First-principles data

formula	system	theory	remark	thermodynamic threshold energy at 0 K [eV]
gas-phase dissociative electron attachment e⁻ + InMe2(vinyl) → InMe2⁻ + C2H3	-	CCSD(T)//ωB97X-D3(BJ)	not checked against measurements	1.79
gas-phase dissociative electron attachment e⁻ + AlCpMe2 → AlCpMe + CH3⁻	-	r2SCAN-D4//ωB97X-D3(BJ)	not checked against measurements	3.15
gas-phase ion-pair formation e⁻ + GaMe2(acac) → GaMe2⁺ + acac⁻ + e⁻	acac: acetylacetonato	B2GP-PLYP-D3(BJ)//ωB97X-D3(BJ)	not checked against measurements	7.93
gas-phase dissociative electron attachment e⁻ + ZrCp2Cl2 → ZrCp2Cl⁻ + Cl	-	B2GP-PLYP-D3(BJ)//ωB97X-D3(BJ)	not checked against measurements; a ground state's spin is unsure	3.91
VO + H⁺ + 2e⁻ channel in the electron ionization of gas-phase V(O)H	-	ωB97M-V//ωB97X-D3(BJ)	not checked against measurements	16.05
the gas-phase dissociative electron attachment e⁻ + TaCl3Br → TaCl2Br⁻ + Cl	-	B2GP-PLYP-D3(BJ)//ωB97X-D3(BJ)	not checked against measurements	3.09
BCl2(PH3) + Cl⁺ + 2e⁻ channel in the electron ionization of gas-phase BCl3(PH3)	-	ωB97M-V//ωB97X-D3(BJ)	not checked against measurements	17.48
gas-phase ion-pair formation e⁻ + V(O)Me2 → V(O)Me⁺ + CH3⁻ + e⁻	-	r2SCAN-D4//ωB97X-D3(BJ)	not checked against measurements	10.36